Simulation summary

compound & space group & system & theory & total energy per atom referenced to zero strain [meV atom⁻¹] & longitudinal stress in uniaxial tension (+) or compression (−) [GPa] \\
\hline
GaAl2P2As & I-4m2 & +3% uniaxial strain along [110] & rSCAN & 5.604 & 2.936 \\